Computed values

LAK on r2SCAN geometries gives Si3Ge (P-4m2) with Ga on 1.04% of the Si sites (3.8×10²⁰ cm⁻³) (ordered alloy, periodic array of neutral dopants, site beside 2 Si and 2 Ge, at the undoped r2SCAN lattice, site symmetry mm2, no spin-orbit coupling) (remark: not checked against measurements; another form is close in energy, and other methods may prefer it) an energy of the VBM above the Fermi level for the undoped host at the same hole concentration, assuming rigid bands of 0.182 eV and a density of states at the Fermi energy for a rigid-band model of the pristine host with equal hole density of 3.4e+21 per eV per cm³.